Calculations on orthorhombic Ca2PF (Pmmn, orthorhombic) (at 300 K) with DFT (r2SCAN) yield a cubic forces at classical thermal displacements percent of harmonic of 19, a four phonon percent of heat carrying phonons scattering of 11 and a tunnelling percent of conductivity of 4.
When CuCl (F-43m) is measured, the C11 is 47 GPa (sphalerite, 300 K), the C12 is 36.3 GPa (cubic, single crystal, 298 K) and the C44 is 13.6 GPa (cubic, single crystal, 298 K). With DFT (r2SCAN), we obtain for zinc-blende CuCl (F-43m, cubic) an elastic constant (C11) of 64.2 GPa, an elastic constant (C12) of 53.6 GPa and an elastic constant (C44) of 13.1 GPa.
Calculations on holes in SrMgP2O7 (P21/c) with r2SCAN with spin–orbit coupling (remark: The holes are so heavy that they may hop rather than move in bands, which the calculation assumes) yield a Seebeck coefficient at 600 K (doping 1e+18 per cm³) of 813 μV/K, a Seebeck coefficient at 600 K (doping 1e+19 per cm³) of 614 μV/K, a Seebeck coefficient at 600 K (doping 1e+20 per cm³) of 416 μV/K and a Seebeck coefficient at 600 K (doping 1e+21 per cm³) of 215 μV/K.
Calculations on tetragonal CdAg2SiS4 (I-42m, tetragonal) with DFT (r2SCAN) yield a vibrational free energy (50 K) of 37 meV/atom, a vibrational free energy (100 K) of 31 meV/atom, a vibrational free energy (200 K) of 9 meV/atom, a vibrational free energy (298 K) of -22 meV/atom, a vibrational free energy (600 K) of -160 meV/atom and a vibrational free energy (1000 K) of -402 meV/atom.